Calculations on Y$_{3}$Ir$_{2}$In$_{3}$ (P$\bar{6}$2m) with r2SCAN yield a modulus of rigidity of 39.0 GPa, a modulus of elasticity of 102 GPa, a negative ratio of transverse to axial strain of 0.31, a D$_{calc}$ of 9.03 g cm⁻³, a K of 91.0 GPa and a universal elastic anisotropy (A$_{U}$) of 0.46.

With r2SCAN, we obtain for FeAl$_{2}$Se$_{4}$ (I$\bar{4}$) a modulus of rigidity of 18.9 GPa, a modulus of elasticity of 49.1 GPa, a negative ratio of transverse to axial strain of 0.30, a D$_{calc}$ of 4.12 g cm⁻³, a K of 41.5 GPa and a universal elastic anisotropy (A$_{U}$) of 2.7.

Calculations on Y$_{2}$NiP$_{2}$ (P6$_{3}$/mmc) with r2SCAN yield a modulus of rigidity of 63.4 GPa, a modulus of elasticity of 160 GPa, a negative ratio of transverse to axial strain of 0.26, a D$_{calc}$ of 5.19 g cm⁻³, a K of 113 GPa and a universal elastic anisotropy (A$_{U}$) of 0.14.

With r2SCAN+U, we obtain for MgNiO$_{2}$ (P4/mmm) a modulus of rigidity of 124 GPa, a modulus of elasticity of 305 GPa, a negative ratio of transverse to axial strain of 0.23, a D$_{calc}$ of 5.20 g cm⁻³, a K of 189 GPa and a universal elastic anisotropy (A$_{U}$) of 0.00.

With r2SCAN, we obtain for Sc$_{3}$ZrAl$_{8}$ (R3m) a modulus of rigidity of 87.3 GPa, a modulus of elasticity of 204 GPa, a negative ratio of transverse to axial strain of 0.17, a D$_{calc}$ of 3.43 g cm⁻³, a K of 102 GPa and a universal elastic anisotropy (A$_{U}$) of 0.02.

With r2SCAN, we obtain for NbRu2Zn (P4/mmm) a modulus of rigidity of 98.9 GPa, a modulus of elasticity of 260 GPa, a negative ratio of transverse to axial strain of 0.31, a D$_{calc}$ of 10.3 g cm⁻³, a K of 231 GPa and a universal elastic anisotropy (A$_{U}$) of 0.13.

Calculations on Mg2ZrPd (F-43m) with r2SCAN yield a modulus of rigidity of 43.2 GPa, a modulus of elasticity of 112 GPa, a negative ratio of transverse to axial strain of 0.30, a D$_{calc}$ of 5.53 g cm⁻³, a K of 91.3 GPa and a universal elastic anisotropy (A$_{U}$) of 1.2.

With r2SCAN, we obtain for Rh$_{2}$CuSb (I4/mmm) a modulus of rigidity of 68.2 GPa, a modulus of elasticity of 184 GPa, a negative ratio of transverse to axial strain of 0.35, a D$_{calc}$ of 11.1 g cm⁻³, a K of 201 GPa and a universal elastic anisotropy (A$_{U}$) of 1.3.